DFT results

Crystal  Space group  Case  Theory  Remark  Result
gas-phase ion-pair formation e⁻ + GaCl2(OiPr) → GaCl2⁻ + OiPr⁺ (rearranged) + e⁻  -  -  PBE0-D3(BJ)//ωB97X-D3(BJ)  not checked against measurements  thermodynamic threshold energy at 0 K 6.20 eV
capture of a free electron by vapor-phase Te(NCO)2 with dissociation to Te(NCO)⁻ + NCO  -  -  CCSD(T)//ωB97X-D3(BJ)  not checked against measurements  thermodynamic threshold energy at 0 K 0.03 eV
gaseous P(SiH3)2⁺  -  rearranged, cation of: bis(silyl)phosphorus  ωB97M-V//ωB97X-D3(BJ)  -  ground-state spin multiplicity (2S + 1) 1
non-crystalline In–Ga–Zn oxide with [In]:[Ga]:[Zn] = 1:4:1  -  O atom (bonded to 2 In and 2 Ga; 3.22 Å from the defect) at interstitial H (charge -1; as H on metal; nearest metals In at 1.9 Å, In at 2.0 Å, Zn at 2.8 Å, In at 2.9 Å and Ga at 3.2 Å)  LAK on r2SCAN geometries  such values missed their lab check; a learned potential made the glass; usually not the lowest form at this charge  ¹⁷O NMR quadrupolar coupling parameter C_Q 2.09 MHz
NiAl  Pm-3m, no. 221  O bound to the Al vacancy, 4 Al and 1 Ni around O, one Ni hop giving V_Ni + Ni_Al, vacancy E_f included, O uptake from H2O with H2 evolution, removed Al relative to its elemental phase  DFT-r2SCAN  not checked against measurements  solution energy E_sol excluding zero-point energy 2.70 eV; dissolution energy including zero-point vibrational energy 2.46 eV
ordered Hf0.5Zr0.5O2  Pc, no. 7  Ti_Hf, polar orthorhombic phase, Hf and Zr in alternate (001) planes, charge +1, spin 1/2, about C1 symmetry, nucleus: Zr with 7 O at 2.03 to 2.29 Å, 2.29 Å from the atom with the most spin  DFT-HSE06  hardly checked against measurements for such a metal; a lower, rearranged state exists; the isotropic part lacks core polarization  axial hyperfine parameter b of ⁹¹Zr (defined by A∥ = a + 2b) -0.65 MHz
reaction Mo(cyclo[C(CHCH3)CHCHCHCHCH])(PhEt)* → Mo(PhEt)* + cyclo[C(CHCH3)CHCHCHCHCH]* on Mo(321)  -  PhEt: ethylbenzene  harmonic transition-state theory on rev-vdW-DF2  this method missed its lab check on barriers; only an estimate, as no saddle converged  common logarithm of the rate constant of the back reaction in s⁻¹ per site, at 300 °C and unit coverages -8.7
InMe3 adsorbed on amorphous SiO2 with 4.1 Si-CH3 per nm²  -  coverage 0.69 per nm², reacted: split into InC2H6 (on O) and CH3 (on Si), 1 In-C bond opened  ωB97M-V//r2SCAN+rVV10  not checked against measurements; one small patch, and a learned potential made the glass; other products may be lower  energy of reactive adsorption from the gas phase, negative for exothermic adsorption -1.62 eV
gaseous silicon tetrabromide (SiBr4)  -  Si atom (bonded to 4 Br), isolated gas-phase molecule  r2SCAN on r2SCAN+rVV10 geometries  -  net Bader charge of the silicon atom in the ground state 2.60 e; final-state partial charge on Si from Bader analysis, including the charge of the core hole 1.34 e
F-terminated Si(100)-(2×1) (one F per dimer atom)  -  etch step (*Si)CF3 + HF(g) → *SiF + CHF3(g) (HF breaking the last C-Si back bond; once the site has reacted with 2 F2; C in place of the reacting Si atom), 1.18 nm² slab model  r2SCAN+rVV10  may include the relief of strain in an etched pit  ZPVE term in ΔE_r (sep. reactants → sep. products) 0.12 eV
organosilicate glass (SiCOH) with one methyl group to three Si (modelled as Si30C10O55H30)  -  one Xe atom, at one cell's bottleneck, centred 0.87 Å from the nearest atom of the undisturbed glass, closest contact Xe to H 2.77 Å  r2SCAN+rVV10  not checked against measurements; the glass is a bond-switching model  overall permeation barrier along the optimal minimum-energy path (MEP) through the glass, referenced to the isolated gas species 0.88 eV; migration barrier from the lowest-energy site to the highest saddle point on the most favorable path through the glass 1.28 eV; change in the permeation barrier due to zero-point motion 0.01 eV
CH3CHC adsorbed on the Al-terminated Al3Ti(110) surface  -  -  rev-vdW-DF2  -  smallest bond length between C of the adsorbate and Al of the surface 1.96 angstrom; smallest bond length between C of the adsorbate and Ti of the surface 2.25 angstrom; longest carbon-carbon bond length in the adsorbate 1.51 angstrom; d_max(C-H) within the adsorbate 1.11 angstrom
SrPd2As2  I4/mmm, no. 139  cell and coordinates from the r²SCAN meta-GGA  PBEsol + Boltzmann transport with a constant relaxation time  the same calculation in r2SCAN missed its lab check on Hall coefficients for a constant mean free path; a component's sign depends on the scattering that is assumed  ordinary Hall effect (OHE) coefficient in a weak a-axis magnetic field at 295 K (negative for electrons) 0.436 ×10⁻¹⁰ m³/C; low-field ordinary Hall coefficient R_H at 295 K for B ∥ c -0.865 ×10⁻¹⁰ m³/C; orientationally averaged weak-field ordinary Hall coefficient at 295 K 0.002 ×10⁻¹⁰ m³/C
the gas-phase reaction AlEt3 + H2O → AlEt2(OH) + C2H6  -  -  CCSD(T)//PBE0-D3(BJ)  not checked against measurements; the reactants first form a complex; the barrier from the reactants' complex may be much higher  one-step enthalpic barrier at 298 K, measured from the isolated reactants -12.8 kJ/mol
the reaction MoO2(NH)Br2* + H* → MoO2(NH)Br* + HBr* on Mo/N-terminated β-Mo2N(001)  -  -  RPBE//rev-vdW-DF2  close to its periodic image, so may depend on the cell's size; only an estimate, as no saddle converged  activation energy relative to the separately adsorbed reactants 1.92 eV
single W adatom at an A step (with a square microfacet) of Pt(111)  -  -  DFT-PBEsol  the adatom is metastable, as it's lower once it enters or rearranges the surface  first-neighbor distance to Pt at the foot of the step 2.44 angstrom; Bader charge at the foot of the step 1.17 e; absolute Hirshfeld spin moment at the foot of the step 0.00 Bohr magnetons